Computed values

formula	case	method	remark	defect level above the Si₀.₇₅Ge₀.₂₅ VBM for a change of charge from 0 to +1 with atoms frozen in the initial-state geometry [eV]	structural relaxation energy after vertical charging, q = 0 to q = +1 [eV]	total mass-weighted displacement, +1/0 [amu^½ Å]
H_i near the SiO₂/Si₀.₇₅Ge₀.₂₅(001) interface, Si₀.₇₅Ge₀.₂₅ coherently strained to Si	z = 8.3 Å into Si₀.₇₅Ge₀.₂₅ from interface 1, at charge +1 1 Ge and 1 Si neighbours, at charge -1 1 Si neighbours	HSE06	one site in one model; a metastable level; this method missed its lab check	0.60	0.06	1.3